{"compound": "P_Si–H complex near the interface of HfO₂/SiO₂ on Si₀.₇₅Ge₀.₂₅(001) strained to Si", "system": "7.3 Å into the Si0.75Ge0.25 from interface 1, the upper (001) face of Si0.75Ge0.25 against SiO2", "method": "HSE06 hybrid DFT", "remark": "one site in one model; the passivant doesn't stay bonded at the defect; not checked against measurements", "binding energy (positive if bound) relative to interstitial H 6.6 Å into the Si0.75Ge0.25 (Fermi level at the VBM of Si0.75Ge0.25) [eV]": -0.33}